According to TM, tetragonal Sr<sub>2</sub>Fe<sub>2</sub>OS<sub>2</sub>Br<sub>2</sub> (space group I4/mmm) has a magnetization M of 0.9 Bohr magnetons per atom.
According to optB86b-vdW, tetragonal WRu<sub>2</sub>Ge (space group P4/mmm) has a cell volume per atom of 14 Å3/atom.